Calculated properties

crystal & symmetry & system & functional & remark & result \\
\hline
Cs$_3$Cl$_2$Br & P$\bar{3}$m1, No. 164 & O$_{\mathrm{Cl}}$ center, site fraction 1/8 & DFT (PBEsol) & - & M$_{tot}$ per cell 1 μB \\
BaCuBiAs & P4/nmm, No. 129 & (100) surface, 8.7 Å slab & DFT-LDA & - & density of states within about 0.2 eV of the Fermi energy 0.404 states/eV per atom \\
Na$_2$CdBr$_4$ & Cmmm, No. 65 & Cd$_{\mathrm{Na}}^{0}$ center, periodic cell with 28 atoms & BEEF-vdW & - & theoretical widest gap in the density of states around E$_F$ 2.799 eV; theoretical highest occupied to lowest unoccupied eigenvalue gap 0.000 eV \\
TaIr$_3$ & R$\bar{3}$m, No. 166 & Nb$_{\mathrm{Ta}}$ center (site 1 of 2), site fraction 1/12 & optB88-vdW & doubtful: it includes the strain energy of another functional's geometry & substitution energy E$_{sub}$ 0.33 eV \\